DFT results

| compound | space group | case | theory | remark | calculated bandgap [eV] | experiment |
|---|---|---|---|---|---|---|
| hexagonal Sb2Te | P-3m1 | +0.8% uniaxial strain along [1-100] | HISS | doubtful | 0.21 | - |
| AsSBr | P63mc | - | LDA (VWN) | - | 1.34 | AsSBr (phase not stated): optical gap 2.67 eV (absorption edge) |
| Al2CuMo | No. 47 | - | LDA | - | 0.00 | - |
| CaIrTa | No. 129 | on the lattice of CaHfIr | HSE03+SOC | - | 0.00 | - |
| AlBN2 | No. 160 | +2% biaxial strain in the (0001) plane | DD-PBE0 | - | 4.85 | - |
| L12-ordered Fe3Pt | - | +2.4% biaxial strain in the (110) plane, other dimensions held | HSE06 | - | 0.00 | - |
| ordered Mo0.75W0.25N | No. 187 | +1.6% uniaxial strain along [11-20], other dimensions held | HSE06 | - | 0.00 | - |
| D03 Fe3Ga | No. 225 | at 2 GPa | HISS | - | 0.00 | - |
| D022 VPd3 | I4/mmm | +4.5% shear strain between [100] and [001] | WC | - | 0.00 | - |
| W2V2CN3 | Cmmm | - | HSE06 | - | 0.00 | - |
| B8P3As4Sb | Pm | - | HSE06 | - | 1.39 | - |
| Li2Ti | No. 191 | - | BEEF-vdW | - | 0.00 | - |
| NiAs2 | Pnnm | on the lattice of NiP2 | HSE06 | - | 0.00 | unstrained NiAs2 (β, rammelsbergite, marcasite type, Pnnm): band gap 0.05 eV (ceramic, approximate thermal gap from 400-500 K data, sintered sample, resistivity versus temperature) |
| CsPdO6Br | P312 | - | mBEEF | - | 1.89 | - |
| Mo5Ta3 | No. 69 | - | WC | - | 0.00 | - |
| ordered Cs0.5K0.5F | No. 166 | - | CAM-B3LYP | - | 10.72 | - |